Simulation summary

ZrSSe [P3m1], +3% (0001) biaxial strain, out-of-plane dimension fixed | r2SCAN+D3(BJ) | strain energy E_s: 19.61 meV per atom | mean biaxial stress (tension positive): 4.165 GPa
SiSn [Pmma], +3.6% biaxial strain in the (001) plane, other dimensions held | OFR2 | strain energy E_s: 28.02 meV per atom | mean biaxial stress (tension positive): 4.351 GPa
AlGaTe3 [Cc], +2% (100) biaxial strain, out-of-plane dimension fixed | r2SCAN meta-GGA | strain energy E_s: 4.771 meV per atom | mean biaxial stress (tension positive): 1.099 GPa
LiScSn2O6 [R3], uniaxial [0001] strain of +2.4%, laterally clamped | PET-OMat-S (machine-learned potential) | strain energy E_s: 4.469 meV per atom | uniaxial stress (+ tensile, − compressive): 4.894 GPa
Sn3S4Se2 [C2/m], -3% uniaxial strain along [010] | PET-MAD-S 1.6+D3(BJ) (machine-learned potential) | strain energy E_s: 7.372 meV per atom | uniaxial stress (+ tensile, − compressive): -3.393 GPa
Sc3Pd2Ni [P4/mmm], ε_[110] = -2%, uniaxial | MACE-MPA-0 (machine-learned potential) | strain energy E_s: 2.275 meV per atom | uniaxial stress (+ tensile, − compressive): -2.066 GPa
BaAu2O4 [I41/a], ε_[001] = +1.2%, uniaxial | BEEF-vdW | strain energy E_s: 1.002 meV per atom | uniaxial stress (+ tensile, − compressive): 1.734 GPa
BeCd3S4 [P-43m], biaxial ε_∥ = +0.5%, (001) plane | DFT (PBEsol) | strain energy E_s: 0.168 meV per atom | mean biaxial stress (tension positive): 0.346 GPa